{"compound": "V2KS2O", "space_group": "P4/mmm", "system": "under biaxial strain of +0.8% in the (001) plane", "method": "HSE03", "highest spin moment of any atom [μ_B]": 1.769}
{"compound": "FeCuLuBaO5", "space_group": "P4mm", "system": "-0.75% uniaxial strain parallel to [110]", "method": "HSE", "remark": "not the ground state", "highest spin moment of any atom [μ_B]": 4.142}